Relaxed structures from a DFT study of interstitial H near the interface of amorphous HfO2 on monolayer MoS2

They can include metastable forms and reference structures, such as a clean host or a free molecule. Learned potentials proposed many of the starting structures, and made any amorphous part.

A periodic cell (H9Hf46Mo16O96S32, charge +1), relaxed in HSE06+D3(BJ):
199
Lattice="12.6898 0 0 0 10.9897 0 0 0 19.6023" pbc="T T T"
S 5.932 4.058 1.55
S 1.188 6.815 1.549
S 7.527 6.823 1.546
S 10.711 6.812 1.544
S 1.168 1.307 1.627
S 4.34 1.315 1.572
S 7.522 1.318 1.56
S 10.708 1.326 1.604
S 2.755 4.05 1.58
S 9.13 4.059 1.566
S 12.3 4.055 1.574
S 4.338 6.823 1.563
S 2.775 9.575 1.562
S 5.932 9.57 1.577
S 9.108 9.588 1.596
S 12.294 9.578 1.555
Mo 2.77 0.398 3.127
Mo 5.935 0.408 3.107
Mo 9.1 0.419 3.118
Mo 12.282 0.388 3.137
Mo 4.354 3.148 3.104
Mo 1.181 3.15 3.139
Mo 7.524 3.155 3.086
Mo 10.71 3.167 3.123
Mo 2.77 5.895 3.095
Mo 5.941 5.899 3.078
Mo 9.112 5.905 3.079
Mo 12.296 5.901 3.089
Mo 1.19 8.643 3.087
Mo 4.352 8.648 3.103
Mo 7.513 8.641 3.095
Mo 10.716 8.64 3.083
S 7.507 1.337 4.644
S 5.946 4.077 4.621
S 9.101 4.088 4.632
S 1.194 6.813 4.629
S 4.364 6.808 4.624
S 7.524 6.812 4.618
S 10.694 6.811 4.612
S 2.767 9.544 4.645
S 9.112 9.535 4.602
S 12.299 9.525 4.625
S 5.938 9.559 4.647
S 1.175 1.303 4.666
S 4.358 1.322 4.652
S 10.681 1.329 4.656
S 2.788 4.076 4.651
S 12.291 4.099 4.652
H 9.018 10.157 6.665
H 11.271 7.475 6.95
H 9.022 3.435 7.11
O 2.493 2.087 7.194
O 11.907 10.717 7.242
O 12.064 2.615 7.311
O 12.145 7.566 7.337
O 9.163 10.824 7.34
H 6.3 5.465 7.432
Hf 10.727 1.239 7.521
O 6.73 6.328 7.535
O 1.603 4.814 7.595
O 3.637 6.666 7.633
O 5.335 3.934 7.787
O 4.31 9.858 7.789
O 8.964 2.856 7.883
O 1.908 9.839 7.929
O 5.179 1.141 8.233
Hf 3.101 0.575 8.288
Hf 1.043 2.906 8.302
Hf 3.601 4.776 8.272
O 11.026 5.062 8.304
Hf 12.663 9.343 8.373
Hf 0.115 5.878 8.539
O 7.573 9.033 8.456
Hf 6.598 2.639 8.632
Hf 3.251 8.289 8.59
Hf 5.983 10.267 8.813
O 1.294 7.58 9.031
O 7.502 0.718 9.234
Hf 7.22 7.105 9.221
O 1.067 1.168 9.268
O 10.468 0.757 9.421
O 9.119 6.475 9.403
O 10.719 8.886 9.385
Hf 9.113 10.103 9.382
O 7.514 4.411 9.538
O 5.311 8.141 9.528
O 2.97 3.254 9.571
Hf 9.636 4.456 9.564
O 0.559 4.298 9.854
O 3.725 5.575 10.163
O 3.179 0.224 10.297
O 0.45 9.766 10.327
O 12.237 6.586 10.434
O 5.97 2.583 10.502
O 11.115 3.234 10.56
O 3.074 8.344 10.711
O 8.47 8.577 10.829
O 5.797 10.604 10.751
Hf 10.243 7.394 10.898
O 8.557 2.678 11.03
O 6.504 6.255 11.03
Hf 0.902 8.007 11.143
Hf 1.195 0.573 11.152
Hf 4.641 7.036 11.234
Hf 10.304 1.614 11.29
O 10.293 5.39 11.34
O 8.882 10.97 11.294
Hf 7.106 1.099 11.397
Hf 2.995 4.023 11.445
Hf 6.876 4.203 11.525
Hf 12.226 4.703 11.596
Hf 4.054 10.236 11.831
O 1.529 5.421 11.96
O 1.822 2.338 12.084
O 11.675 8.298 12.093
O 12.062 0.817 12.151
O 4.929 4.241 12.278
O 5.225 8.633 12.473
O 2.084 10.272 12.45
Hf 8.285 9.342 12.731
O 4.568 0.674 13.021
O 6.887 2.471 13.041
O 8.237 4.726 13.006
O 9.315 7.441 12.969
O 1.563 7.91 13.001
O 3.797 6.544 13.057
O 7.152 10.914 13.151
O 9.858 1.761 13.292
O 12.37 3.652 13.375
O 9.986 9.875 13.481
O 2.828 4.062 13.686
O 12.24 6.208 13.696
Hf 1.834 6.109 13.949
Hf 11.081 8.02 14.009
Hf 11.244 0.395 14.056
Hf 1.358 2.642 14.116
O 6.101 5.993 14.122
Hf 8.557 3.069 14.229
Hf 5.026 7.729 14.29
Hf 1.637 9.491 14.343
Hf 5.93 0.943 14.41
Hf 4.702 4.52 14.409
Hf 8.127 6.338 14.381
O 7.223 8.352 14.369
O 12.3 9.658 14.479
O 1.751 0.579 14.625
O 3.577 9.096 14.808
O 4.838 2.556 15.143
O 10.113 6.277 15.142
Hf 11.673 4.868 15.192
O 12.472 1.762 15.319
O 1.021 4.639 15.348
O 10.249 3.388 15.417
O 3.532 5.968 15.391
O 1.273 7.565 15.35
O 7.576 1.824 15.523
O 7.93 4.598 15.482
O 5.742 10.345 15.626
O 10.228 0.512 15.747
O 10.076 8.747 15.862
O 2.266 2.624 16.082
O 5.276 7.813 16.33
O 5.411 4.652 16.495
O 7.937 7.008 16.482
Hf 7.085 8.934 16.509
O 1.664 9.733 16.588
Hf 1.321 0.746 16.662
O 12.055 6.331 16.714
Hf 3.947 9.561 16.792
Hf 11.04 2.115 16.868
Hf 4.249 2.448 17.076
Hf 10.272 7.162 17.125
O 8.146 10.489 17.134
O 3.411 0.537 17.179
Hf 0.931 7.752 17.24
O 12.07 3.782 17.277
Hf 1.379 4.073 17.31
Hf 7.293 5.103 17.303
Hf 10.354 10.218 17.332
Hf 3.958 6.088 17.38
O 12.131 0.414 17.515
Hf 7.72 1.526 17.489
O 1.811 5.961 17.825
O 3.101 7.993 17.758
O 11.788 8.592 17.804
O 5.798 1.587 17.939
O 3.422 4.09 17.945
O 7.888 3.421 18.049
O 9.715 1.261 18.136
O 5.687 9.461 18.091
O 9.257 5.673 18.196
O 1.38 2.178 18.305
O 9.239 8.579 18.334
O 5.781 6.116 18.509
H 5.868 10.305 18.519
H 9.628 4.925 18.668
H 0.957 1.931 19.132
H 5.971 6.837 19.112
H 9.184 8.514 19.288

A periodic cell (H9Hf46Mo16O96S32, net moment 1 μB), relaxed in HSE06+D3(BJ):
199
Lattice="12.6898 0 0 0 10.9897 0 0 0 19.6023" pbc="T T T"
H 0.669 4.822 0.422
S 12.494 4.287 1.352
S 1.268 1.465 1.52
S 4.436 1.488 1.537
S 7.601 1.488 1.547
S 2.882 4.228 1.542
S 6.023 4.22 1.541
S 1.293 7 1.504
S 4.429 6.993 1.544
S 7.596 6.972 1.514
S 10.769 6.968 1.486
S 2.87 9.743 1.517
S 6.012 9.743 1.546
S 12.384 9.743 1.487
S 9.186 9.756 1.527
S 10.775 1.509 1.581
S 9.207 4.202 1.569
Mo 1.277 3.312 3.037
Mo 9.19 6.065 3.045
Mo 12.383 6.072 3.007
Mo 1.274 8.815 3.034
Mo 7.596 8.803 3.049
Mo 10.798 8.803 3.012
Mo 2.848 0.573 3.07
Mo 6.014 0.571 3.083
Mo 9.18 0.564 3.084
Mo 12.377 0.558 3.061
Mo 4.441 3.313 3.081
Mo 7.595 3.319 3.088
Mo 2.855 6.066 3.065
Mo 6.018 6.063 3.065
Mo 4.436 8.818 3.074
Mo 10.729 3.295 3.175
S 10.788 6.978 4.544
S 9.204 9.677 4.548
S 10.765 1.433 4.647
S 1.252 1.483 4.586
S 4.426 1.482 4.62
S 7.591 1.483 4.626
S 2.844 4.23 4.605
S 6.011 4.245 4.615
S 12.378 4.252 4.564
S 1.257 6.98 4.576
S 4.437 6.982 4.606
S 7.608 6.984 4.589
S 2.839 9.724 4.6
S 6.027 9.719 4.615
S 12.38 9.695 4.556
S 9.152 4.264 4.65
H 9.037 10.107 6.663
H 11.293 7.409 6.915
H 9.024 3.381 7.129
O 2.486 1.997 7.202
O 12.068 2.554 7.322
O 12.154 7.492 7.335
O 11.899 10.644 7.255
O 9.157 10.768 7.348
H 6.308 5.405 7.434
Hf 10.732 1.177 7.535
O 6.733 6.269 7.546
O 1.603 4.74 7.605
O 3.639 6.596 7.633
O 5.33 3.857 7.789
O 4.305 9.773 7.811
O 8.962 2.791 7.894
O 1.902 9.752 7.942
O 5.169 1.064 8.244
Hf 3.091 0.488 8.3
Hf 1.048 2.831 8.316
Hf 3.6 4.708 8.276
O 11.009 4.988 8.322
Hf 12.655 9.264 8.383
Hf 0.101 5.797 8.549
O 7.563 8.962 8.473
Hf 3.248 8.203 8.617
Hf 6.588 2.565 8.65
Hf 5.976 10.197 8.833
O 1.288 7.495 9.044
O 7.497 0.648 9.24
Hf 7.206 7.033 9.248
O 1.058 1.092 9.283
O 10.467 0.689 9.431
O 9.103 6.4 9.424
O 10.709 8.813 9.389
Hf 9.109 10.034 9.392
O 2.966 3.182 9.569
O 7.494 4.342 9.555
Hf 9.62 4.378 9.588
O 5.298 8.058 9.559
O 0.554 4.228 9.863
O 3.721 5.506 10.165
O 3.169 0.141 10.306
O 0.44 9.684 10.336
O 12.212 6.518 10.435
O 5.957 2.507 10.517
O 11.108 3.164 10.571
O 3.061 8.254 10.737
O 8.461 8.51 10.839
O 5.791 10.542 10.765
Hf 10.227 7.32 10.92
O 8.558 2.607 11.027
O 6.496 6.186 11.063
Hf 1.176 0.489 11.171
Hf 0.881 7.923 11.158
Hf 10.313 1.537 11.313
Hf 4.624 6.947 11.279
O 8.884 10.898 11.303
Hf 7.111 1.03 11.417
Hf 2.976 3.949 11.447
O 10.274 5.315 11.358
Hf 6.864 4.124 11.548
Hf 12.213 4.64 11.613
Hf 4.046 10.166 11.845
O 1.529 5.36 11.952
O 1.815 2.259 12.079
O 11.653 8.231 12.109
O 12.059 0.735 12.183
O 4.912 4.205 12.286
O 5.229 8.57 12.472
O 2.078 10.2 12.465
Hf 8.289 9.27 12.75
O 4.562 0.594 13.038
O 6.881 2.394 13.038
O 8.21 4.65 13.032
O 9.299 7.369 12.979
O 1.535 7.839 13.009
O 3.788 6.504 13.131
O 7.149 10.84 13.163
O 9.833 1.662 13.295
O 12.332 3.549 13.345
O 9.98 9.801 13.512
O 12.219 6.122 13.641
O 2.814 3.981 13.668
Hf 1.811 6.033 13.964
Hf 11.082 7.916 14.038
Hf 11.211 0.325 14.12
Hf 1.345 2.559 14.115
O 6.051 5.93 14.193
Hf 8.566 2.99 14.274
Hf 5.053 7.719 14.314
Hf 5.928 0.864 14.43
Hf 4.667 4.443 14.434
Hf 8.087 6.261 14.392
O 7.211 8.288 14.377
Hf 1.627 9.409 14.361
O 12.284 9.557 14.516
O 1.721 0.494 14.646
O 3.582 9.063 14.819
O 4.829 2.477 15.128
O 10.035 6.158 15.125
Hf 11.598 4.754 15.157
O 12.476 1.727 15.327
O 0.965 4.519 15.289
O 10.22 3.248 15.442
O 1.376 7.495 15.354
O 7.559 1.759 15.527
O 7.853 4.512 15.507
O 3.451 5.781 15.466
O 5.734 10.273 15.648
O 10.225 0.503 15.798
O 9.999 8.681 15.871
O 2.299 2.546 16.073
O 5.263 7.777 16.343
O 12.027 6.482 16.431
O 7.88 6.924 16.475
O 5.32 4.487 16.588
Hf 7.087 8.88 16.566
O 1.677 9.635 16.621
Hf 1.314 0.679 16.689
Hf 3.915 9.467 16.827
Hf 11.262 2.051 17.015
Hf 4.266 2.41 17.082
O 11.877 4.036 17.137
Hf 10.223 7.089 17.105
Hf 1.266 3.937 17.245
Hf 0.864 7.681 17.229
O 8.111 10.485 17.156
O 3.369 0.491 17.277
Hf 7.234 5.048 17.32
Hf 10.304 10.156 17.34
O 12.11 0.097 17.396
Hf 3.833 5.94 17.433
Hf 7.782 1.521 17.494
O 3.083 7.866 17.778
O 5.835 1.532 17.903
O 1.659 5.866 17.856
O 11.68 8.427 17.915
O 0.593 2.179 17.985
O 3.279 3.948 18.023
O 7.848 3.406 18.122
O 5.67 9.412 18.123
O 9.779 1.242 18.169
O 9.203 5.631 18.212
O 9.061 8.494 18.272
O 5.69 6.056 18.51
H 5.853 10.279 18.502
H 9.566 4.844 18.625
H 5.849 6.834 19.05
H 8.962 8.352 19.213

A periodic cell (H9Hf46Mo16O96S32, charge -1), relaxed in HSE06+D3(BJ):
199
Lattice="12.6898 0 0 0 10.9897 0 0 0 19.6023" pbc="T T T"
H 0.751 4.822 0.409
S 12.468 4.28 1.258
S 1.185 1.442 1.517
S 4.374 1.472 1.525
S 2.819 4.207 1.521
S 5.974 4.2 1.537
S 10.691 6.934 1.491
S 1.225 6.978 1.476
S 4.372 6.979 1.52
S 7.542 6.951 1.518
S 2.8 9.729 1.501
S 5.954 9.731 1.54
S 9.129 9.743 1.536
S 12.307 9.73 1.489
S 7.551 1.473 1.559
S 10.712 1.535 1.62
S 9.181 4.17 1.596
Mo 1.196 3.311 3.008
Mo 2.794 6.05 3.035
Mo 12.331 6.016 2.972
Mo 1.207 8.794 3.019
Mo 7.53 8.785 3.047
Mo 10.736 8.775 3.014
Mo 9.118 0.544 3.106
Mo 12.301 0.535 3.075
Mo 2.782 0.558 3.055
Mo 5.949 0.556 3.079
Mo 4.378 3.297 3.069
Mo 7.534 3.302 3.1
Mo 5.951 6.048 3.055
Mo 9.111 6.032 3.066
Mo 4.369 8.802 3.055
Mo 10.667 3.293 3.256
S 1.194 6.948 4.545
S 10.738 6.942 4.539
S 1.19 1.474 4.572
S 4.356 1.467 4.607
S 7.518 1.462 4.635
S 2.773 4.218 4.577
S 5.936 4.232 4.609
S 12.339 4.245 4.582
S 4.363 6.967 4.584
S 7.53 6.97 4.589
S 9.14 9.644 4.553
S 2.771 9.707 4.58
S 5.954 9.701 4.605
S 12.318 9.662 4.553
S 10.705 1.401 4.677
S 9.064 4.257 4.683
H 9.025 10.106 6.647
H 11.387 7.418 6.809
H 8.999 3.377 7.115
O 2.506 2.01 7.218
O 12.073 2.56 7.348
O 12.191 7.499 7.332
O 11.933 10.658 7.272
H 6.32 5.406 7.428
O 9.181 10.743 7.351
Hf 10.741 1.175 7.5
O 1.62 4.744 7.619
O 6.738 6.269 7.562
O 3.659 6.596 7.65
O 5.348 3.857 7.802
O 4.322 9.777 7.817
O 8.952 2.801 7.893
O 1.922 9.758 7.956
O 5.189 1.068 8.25
Hf 3.111 0.495 8.302
Hf 1.06 2.835 8.321
Hf 3.616 4.708 8.279
O 11.029 4.991 8.33
Hf 12.674 9.266 8.385
Hf 0.117 5.804 8.544
O 7.578 8.96 8.48
Hf 6.613 2.569 8.646
Hf 3.265 8.209 8.621
Hf 5.995 10.199 8.834
O 1.307 7.496 9.055
O 7.515 0.647 9.24
O 1.083 1.099 9.292
Hf 7.225 7.033 9.253
O 10.466 0.702 9.414
O 9.123 6.402 9.427
O 10.732 8.818 9.399
Hf 9.129 10.036 9.385
O 2.986 3.189 9.583
O 7.51 4.353 9.563
Hf 9.637 4.379 9.586
O 5.317 8.064 9.564
O 0.573 4.234 9.871
O 3.741 5.511 10.172
O 3.194 0.149 10.31
O 0.464 9.688 10.342
O 12.227 6.522 10.435
O 5.983 2.508 10.517
O 11.127 3.169 10.574
O 3.08 8.264 10.74
O 8.48 8.511 10.844
O 5.814 10.542 10.768
Hf 10.246 7.324 10.922
O 8.579 2.609 11.019
O 6.515 6.191 11.071
Hf 1.2 0.496 11.176
Hf 0.899 7.925 11.161
Hf 10.334 1.536 11.299
Hf 4.644 6.956 11.277
O 8.903 10.898 11.301
Hf 7.133 1.033 11.415
O 10.292 5.318 11.36
Hf 2.995 3.961 11.453
Hf 6.883 4.126 11.551
Hf 12.23 4.646 11.613
Hf 4.069 10.172 11.849
O 1.544 5.373 11.957
O 1.835 2.267 12.088
O 11.673 8.233 12.112
O 12.078 0.741 12.175
O 4.932 4.199 12.289
O 5.246 8.574 12.479
O 2.104 10.211 12.471
Hf 8.308 9.273 12.752
O 4.589 0.601 13.038
O 6.907 2.398 13.037
O 8.234 4.653 13.03
O 9.321 7.373 12.983
O 1.558 7.851 13.011
O 3.804 6.507 13.118
O 7.171 10.845 13.166
O 9.853 1.669 13.286
O 12.356 3.562 13.35
O 9.999 9.808 13.51
O 2.832 3.996 13.675
O 12.242 6.135 13.65
Hf 1.83 6.045 13.969
Hf 11.101 7.924 14.044
Hf 11.23 0.336 14.116
Hf 1.365 2.573 14.122
O 6.075 5.933 14.18
Hf 8.59 2.995 14.274
Hf 5.064 7.714 14.319
Hf 5.952 0.87 14.434
Hf 4.689 4.451 14.435
Hf 8.109 6.266 14.393
O 7.229 8.29 14.378
Hf 1.648 9.421 14.365
O 12.305 9.569 14.509
O 1.745 0.508 14.647
O 3.602 9.069 14.82
O 4.845 2.481 15.124
O 10.058 6.163 15.128
Hf 11.622 4.764 15.165
O 12.494 1.735 15.323
O 0.99 4.534 15.3
O 10.244 3.255 15.439
O 1.387 7.51 15.355
O 7.581 1.766 15.528
O 7.873 4.517 15.503
O 3.49 5.821 15.451
O 5.753 10.278 15.646
O 10.245 0.509 15.791
O 10.022 8.683 15.866
O 2.314 2.56 16.08
O 5.284 7.781 16.345
O 12.047 6.489 16.443
O 7.903 6.926 16.471
O 5.34 4.498 16.57
Hf 7.107 8.879 16.572
O 1.695 9.648 16.618
Hf 1.333 0.692 16.69
Hf 3.939 9.484 16.828
Hf 11.283 2.058 17.018
Hf 4.285 2.424 17.081
O 11.898 4.042 17.135
Hf 10.243 7.097 17.114
O 8.131 10.49 17.136
Hf 0.886 7.697 17.234
O 3.389 0.503 17.272
Hf 1.285 3.951 17.264
Hf 7.26 5.05 17.324
Hf 10.323 10.164 17.338
O 12.13 0.104 17.386
Hf 3.859 5.964 17.43
Hf 7.798 1.521 17.498
O 1.701 5.889 17.817
O 3.106 7.889 17.775
O 5.85 1.539 17.892
O 11.695 8.442 17.909
O 0.608 2.183 17.979
O 3.305 3.966 18.012
O 7.87 3.404 18.11
O 5.692 9.419 18.117
O 9.797 1.238 18.158
O 9.216 5.636 18.206
O 9.074 8.507 18.264
O 5.715 6.04 18.5
H 5.874 10.27 18.529
H 9.57 4.894 18.704
H 5.877 6.716 19.162
H 8.984 8.396 19.212
